Computed values

K$_{3}$NaO$_{9}$Pu$_{2}$ (No. 164) / r²SCAN+U / energy above hull: 70 meV/atom / density: 5.60 g/cm³